Ir3Zn [I4/mmm], (100) face, 7.6 Å film / vdW-DF3-opt2 / density of electronic states g(E) within roughly 0.2 eV on either side of the Fermi level 0.975 states/eV per atom
Nb3As2P [Imm2], (010) face, 10.2 Å film / GAM / density of electronic states g(E) within roughly 0.2 eV on either side of the Fermi level 0.600 states/eV per atom
TaSiC2 [Cm] / r2SCAN / density of electronic states g(E) within roughly 0.2 eV on either side of the Fermi level 0.309 states/eV per atom
D023 MgAg3 / SCAN+rVV10 / density of electronic states g(E) within roughly 0.2 eV on either side of the Fermi level 0.236 states/eV per atom
WMo8 [I4/mmm], (101) face, 8.9 Å film / r²SCAN+SOC / density of electronic states g(E) within roughly 0.2 eV on either side of the Fermi level 0.814 states/eV per atom
Mn8Co [I4/mmm], (101) face, 6.2 Å film / PBEsol (remark: doubtful) / density of electronic states g(E) within roughly 0.2 eV on either side of the Fermi level 1.417 states/eV per atom / spin polarization ratio near the Fermi energy 7.53 % / largest single-site spin moment (m_max) 2.794 μB
V3B2 [P4/mbm], (100) face, 8.5 Å film / PBEsol / density of electronic states g(E) within roughly 0.2 eV on either side of the Fermi level 0.692 states/eV per atom
PdNi4 [I4/m], (110) surface, 4.0 Å film / PBEsol / density of electronic states g(E) within roughly 0.2 eV on either side of the Fermi level 1.967 states/eV per atom / spin polarization ratio near the Fermi energy -79.66 % / largest single-site spin moment (m_max) 0.867 μB
LaNi4In6 [I-42m], (001) face, 14.2 Å film / v2-sregTM / density of electronic states g(E) within roughly 0.2 eV on either side of the Fermi level 0.742 states/eV per atom
NbRhPtCu [I-4m2], (100) face, 5.9 Å film / r²SCAN+D3(BJ)+SOC / density of electronic states g(E) within roughly 0.2 eV on either side of the Fermi level 1.039 states/eV per atom
LaAuAs [P3m1] / PBEsol / density of electronic states g(E) within roughly 0.2 eV on either side of the Fermi level 0.669 states/eV per atom / Fermi-surface average of v_F 3.579 10⁵ m/s / Voigt–Reuss–Hill shear modulus 44.63 GPa / modulus of elasticity (Hill average) 115.0 GPa / elastic constant C11 178.5 GPa / elastic constant C12 74.80 GPa
Ti2RuSi2 [P4/mbm], (100) face, 9.2 Å film / HSE06 / density of electronic states g(E) within roughly 0.2 eV on either side of the Fermi level 0.418 states/eV per atom